First-principles data

NiRuF6 (space group R-3) / r2SCAN+U / electron density-of-states effective mass 17 mₑ / conduction band effective density of states N_c at 300 K 1.7e+21 cm⁻³ / CB1–CB2 separation within the CBM spin channel 0.01 eV / effective mass of holes 15 mₑ / density of states effective mass of holes 13 mₑ / 300 K effective density of valence-band states N_V 1.2e+21 cm⁻³
Tl3MnCl5 (space group I4/mcm) / r2SCAN+U+rVV10 / electron density-of-states effective mass 1.7 mₑ / conduction band effective density of states N_c at 300 K 5.5e+19 cm⁻³ / CB1–CB2 separation within the CBM spin channel 0.43 eV / effective mass of holes 1.1 mₑ / density of states effective mass of holes 3.4 mₑ / 300 K effective density of valence-band states N_V 1.6e+20 cm⁻³
NbMoBr6Cl4 (space group P1) / r2SCAN+U+rVV10 / electron density-of-states effective mass 3.1 mₑ / conduction band effective density of states N_c at 300 K 1.4e+20 cm⁻³ / CB1–CB2 separation within the CBM spin channel 0.19 eV / E_CBM(opposite spin) − E_CBM 0.87 eV / effective mass of holes 7.4 mₑ / density of states effective mass of holes 4.8 mₑ
cobalt metavanadate (space group P21/c) / r2SCAN+U / electron density-of-states effective mass 8.1 mₑ / conduction band effective density of states N_c at 300 K 5.8e+20 cm⁻³ / CB1–CB2 separation within the CBM spin channel 0.00 eV / effective mass of holes 6.0 mₑ / density of states effective mass of holes 11 mₑ / 300 K effective density of valence-band states N_V 8.7e+20 cm⁻³
Na4MgU3N8 (space group R-3m) / r2SCAN meta-GGA / electron density-of-states effective mass 3.7 mₑ / conduction band effective density of states N_c at 300 K 1.8e+20 cm⁻³ / gap to the next-higher conduction band 0.25 eV / effective mass of holes 5.8 mₑ / density of states effective mass of holes 15 mₑ / 300 K effective density of valence-band states N_V 1.4e+21 cm⁻³
AcPaMo2O8 (space group I-4) / r2SCAN+U / electron density-of-states effective mass 7.8 mₑ / conduction band effective density of states N_c at 300 K 5.5e+20 cm⁻³ / CB1–CB2 separation within the CBM spin channel 0.00 eV / E_CBM(opposite spin) − E_CBM 0.15 eV / effective mass of holes 5.5 mₑ / density of states effective mass of holes 7.8 mₑ
C8H10N4O5 (space group P-1) / r2SCAN+rVV10 / electron density-of-states effective mass 7.3 mₑ / conduction band effective density of states N_c at 300 K 5e+20 cm⁻³ / gap to the next-higher conduction band 0.00 eV / effective mass of holes 22 mₑ / density of states effective mass of holes 9.4 mₑ / 300 K effective density of valence-band states N_V 7.2e+20 cm⁻³
NH4AgWS4 (space group I-4) / r2SCAN+rVV10 / electron density-of-states effective mass 1.9 mₑ / conduction band effective density of states N_c at 300 K 6.8e+19 cm⁻³ / gap to the next-higher conduction band 0.07 eV / effective mass of holes 2.0 mₑ / density of states effective mass of holes 8.6 mₑ / 300 K effective density of valence-band states N_V 6.3e+20 cm⁻³